First-principles data

With rev-vdW-DF2, we obtain for the reaction N2H4* → NH2NH* + H* on Ru(10-15) precovered with 1.8 acac per nm² (1.69 nm² cell, acac: acetylacetonate) (remark: this method missed its lab check on clean surfaces' barriers; any barrier to entering the layer is left out) a transition-state level on the energy profile, with the gas-phase reactant as zero of -1.69 eV.
With r²SCAN+rVV10//rev-vdW-DF2, we obtain for (CH3)2NNH2* dissociation into N(CH3)2* and NH2* on Ir(111) with 7.8 preadsorbed CO per nm² (simulation cell of 1.03 nm² in the surface plane) (remark: the same calculation in rev-vdW-DF2 missed its lab check on clean surfaces' barriers; the layer rearranges into a higher form than its reference, and a lower one may exist; any barrier to entering the layer is left out) a transition-state level on the energy profile, with the gas-phase reactant as zero of -0.73 eV.
Calculations on (CH3)2NNH2* dissociation into N(CH3)2* and NH2* on Mo(110) with 1.8 preadsorbed CH2CHCHCH2 per nm² (simulation cell of 1.12 nm² in the surface plane) with RPBE//rev-vdW-DF2 (remark: the layer has a lower arrangement that the search missed; any barrier to entering the layer is left out) yield a transition-state level on the energy profile, with the gas-phase reactant as zero of 0.05 eV.
Calculations on dissociation of adsorbed SiCl4 into SiCl3* and Cl* on Si-terminated NiSi2(111) bearing 1.7 PF3 per nm² (simulation cell of 1.15 nm² in the surface plane) with rev-vdW-DF2 (remark: this method missed its lab check on clean surfaces' barriers; any barrier to entering the layer is left out; only an estimate, as no saddle converged) yield a transition-state level on the energy profile, with the gas-phase reactant as zero of 0.01 eV.